Within r2SCAN+D3(BJ)+SOC, C20H16Br2 (P-1) (at 1.5 GPa) (remark: doubtful) is found to have a directionally averaged hole effective mass (harmonic mean) of 3.117 m₀.